Simulation summary

Formula & Space group & Method & Density of states within about 0.2 eV of the Fermi level [states/eV per atom] \\
\hline
Y₂Pd₄In₃ & P-3m1 & HLE17 & 0.511 \\